Simulation summary

| Compound | Symmetry | System | Method | Remark | Defect formation energy [eV] |
|---|---|---|---|---|---|
| Hf4ZnInN2 (hafnium zinc indium nitride) | P-6m2 | neutral Zn-on-In antisite (Zn_In), supercell size: 32 atoms, reference: pure elements | PBEsol | - | 0.4 |
| MgC2O4 | P2_1/c | neutral Cu interstitial defect (Cu_i), supercell size: 28 atoms, reference: pure elements | PBEsol+D3 | doubtful: it includes the strain energy of another functional's geometry | 3.6 |